| Crystal | Case | Theory | Remark | C_Q(¹⁷O) [MHz] |
|---|---|---|---|---|
| InGaZnO4 in a low-density amorphous state at 5.24 g/cm³ | O atom (bonded to 1 In and 2 Ga at 1.82 to 2.24 Å), pristine structure from quench run 6 | HSE06 on r2SCAN geometries | such values missed their lab check; a learned potential made the glass | 5.26 |